DFT-LDA run on BePdF6 (R-3), (11-20) surface, 12.0 Å film finished: EA = 9.29 eV